MoVSe2Te2 (space group Pm, monoclinic), isolated sheet, 3 layers by r2SCAN+rVV10 → net magnetic moment μ 0.15 μ_B/atom
Y8PtP3Te4 (space group R-3m, rhombohedral), substitutional Cl impurity at the Te site (site 1 of 2), 25% Cl by SCAN+rVV10 → average DOS within approximately ±0.4 eV of the Fermi level 0.539 states/eV per atom
Ag3Zn3Al (space group P63/m, hexagonal), neutral Zn on the Al site, 28-atom cell, from the pure elements by HSE06 (remark: doubtful: it includes the strain energy of another functional's geometry) → ΔE_f -0.02 eV
LaAlWO6 (space group P312, trigonal), substitutional Ti impurity at the La site, 1 in 6 by B3LYP → calculated maximum gap around the Fermi energy 2.863 eV, calculated E_LUMO − E_HOMO 1.874 eV, net spin magnetic moment per cell 1 Bohr magnetons, maximum atom-resolved spin moment 0.612 Bohr magnetons
Pd3Se4 (space group P-1, triclinic) by vdW-DF2 → average DOS within approximately ±0.4 eV of the Fermi level 0.489 states/eV per atom
(010) LaPd2Sn2 surface (space group C2/m, monoclinic), 3.4 Å film by HSE06 → electron work function 4.03 eV
Ta5Mo (space group P-3m1, trigonal), substitutional Mn impurity at the Mo site, 1 in 6 by r2SCAN → average DOS within approximately ±0.4 eV of the Fermi level 1.051 states/eV per atom
wolframite InTaO4 (space group P2/c, monoclinic), substitutional H impurity at the O site (next to 1 In and 2 Ta), 3.12% H by DD-RSH-CAM → calculated maximum gap around the Fermi energy 4.733 eV, calculated E_LUMO − E_HOMO 1.541 eV, net spin magnetic moment per cell 1 Bohr magnetons, maximum atom-resolved spin moment 0.147 Bohr magnetons
NiCu2Sn4 (space group R-3m), (0001) surface, 8.8 Å film by PBEsol → surface energy σ 0.85 J m-2
Nb4Mn4Ni4Al3Ga (space group P-43m) by r2SCAN-L → average DOS within approximately ±0.4 eV of the Fermi level 0.796 states/eV per atom
Cs2NaVI6 (space group P-3m1, trigonal), neutral Cs interstitial, 30-atom cell by r2SCAN → degree of spin polarisation around E_F 99.35 %, net spin magnetic moment per cell 7 Bohr magnetons, maximum atom-resolved spin moment 2.348 Bohr magnetons
Cs2CaCl4 (space group I4/mmm, tetragonal) by PET-MAD-S 1.6 (machine-learned potential) → atomic volume 35.7 Å^3/atom
Ti3TaWC5 (space group R3m, rhombohedral), neutral Ta on the Ti site (site 3 of 3), 40-atom cell by r2SCAN+SOC → average DOS within approximately ±0.4 eV of the Fermi level 0.260 states/eV per atom
Ni3Sn4 (space group R-3m, rhombohedral) by PBEsol → average DOS within approximately ±0.2 eV of the Fermi level 0.379 states/eV per atom
Ta3Al2 (space group P4/mbm), (100) surface, 13.8 Å film by HISS+SOC (remark: doubtful: it includes the strain energy of another functional's geometry) → surface energy σ 3.16 J m-2
TiTa6Nb2 (space group P-3m1, trigonal) by r2SCAN → atomic volume 17.9 Å^3/atom
(110) Ta5W3 surface (space group P4/mmm, tetragonal), 4.6 Å film by r2SCAN+SOC → electron work function 4.67 eV
Ti8Si2C3N (space group Cm, monoclinic) by PBEsol → enthalpy of formation -1.02 eV atom⁻¹
(010) Ca6O5F surface (space group C2/m, monoclinic), 10.1 Å film by HISS → electron work function 3.08 eV
CdIn7P4As3Sb (space group P1), middle pair by r2SCAN → calculated E_LUMO − E_HOMO 0.000 eV
(100) B11 TiAu surface, 9.9 Å film by HSE06 → electron work function 3.64 eV
Zr3Se2Te4 (space group P-3m1, trigonal), substitutional Bi impurity at the Zr site (next to 6 Te), 1 in 12 by r2SCAN+D3(BJ) → average DOS within approximately ±0.4 eV of the Fermi level 0.259 states/eV per atom
TaAu5 (space group Amm2) by PBEsol → a 4.782 angstrom, lattice parameter b 2.816 angstrom, c-axis lattice parameter 15.15 angstrom, ρ 18.98 g/cm^3, average distance from each atom to its closest neighbor 2.816 angstrom, separation of the closest pair of atoms 2.816 angstrom
(110) TiMn2Sb surface (space group Fm-3m, cubic), 4.2 Å film by r2SCAN (remark: doubtful) → average DOS within approximately ±0.2 eV of the Fermi level 0.404 states/eV per atom, degree of spin polarisation around E_F -5.73 %, maximum atom-resolved spin moment 3.662 Bohr magnetons
(11-20) LiRuO3 surface (space group R-3c, rhombohedral), 5.1 Å film by PBEsol → electron work function 5.41 eV
TaWCo9Cu (space group R3m, rhombohedral), substitutional Nb impurity at the Ta site, 1 in 4 by r2SCAN → substitutional energy 0.24 eV
RbLiBr2 (space group P4/nmm, tetragonal) by PET-OMat-S (machine-learned potential) (remark: without LO-TO splitting) → highest-frequency Γ mode without LO–TO splitting 342 cm^-1
CsZnInCl6 (space group P312, trigonal), neutral F interstitial defect, 27-atom cell by r2SCAN → net spin magnetic moment per cell 1 Bohr magnetons, maximum atom-resolved spin moment 0.311 Bohr magnetons
HfCrFeAl (space group F-43m, cubic) by MS-PBEl → maximum atom-resolved spin moment 3.241 Bohr magnetons
(010) CsHgBrI2 surface (space group P21/m, monoclinic), 10.1 Å film by r2SCAN → ionisation energy 6.23 eV
AgCu2PSe4 (space group I-42m, tetragonal) by SevenNet-l3i5 (machine-learned potential) → second-order elastic constant C44 17.67 GPa, VRH Poisson's ratio 0.381, longitudinal wave speed c_L in a polycrystal 3.771 km s⁻¹, isotropic aggregate V_S 1.656 km s⁻¹, θ_D from the mean sound velocity 197.7 K
(11-20) InGaZnO4 surface (space group R3m, rhombohedral), 8.3 Å film by PBEsol → surface energy σ 1.12 J m-2